Computed values

monoclinic HfO2 (P21/c, No. 14), calcium substituting for hafnium paired with a copper interstitial, charge -1, atom: Cu with 4 O at 1.88 to 2.37 Å, 3 Hf at 2.63 to 2.84 Å and 1 Ca at 2.68 Å, part of the defect | r²SCAN ΔSCF (remark: such values missed their lab check, which had only other elements) | Cu 2p BE shift referenced to the copper-on-hafnium defect with charge -3 2.69 eV | Cu 2p BE shift due to initial-state effects, relative to the Cu-on-Hf defect at q = -3 3.00 eV | Cu 2p XPS shift due to final-state effects (referenced to copper substituting for hafnium in the -3 charge state) -0.31 eV
cuprite (Cu2O), chlorine substituting for oxygen paired with a hydrogen interstitial, charge -2, atom: Cu with 1 H at 1.76 Å, 1 O at 2.04 Å and 4 Cu at 2.45 to 2.64 Å, 1.4 Å from the defect | r²SCAN ΔSCF (remark: such values missed their lab check, which had only other elements) | binding-energy shift of the Cu 2p photoemission peak from its position in the defect-free material -0.96 eV | initial-state Cu 2p binding-energy shift with respect to the pristine crystal -1.04 eV | final-state relaxation contribution to the Cu 2p BE shift from the perfect-lattice value 0.08 eV